ScPtIn in P-62m by r2SCAN with the coupling to phonons -> Sommerfeld coefficient γ in r2SCAN 10.07 mJ/(mol K²)
Hf2Zr3Ir3 in P63/mcm by r2SCAN with the coupling to phonons -> Sommerfeld coefficient γ in r2SCAN 27.05 mJ/(mol K²)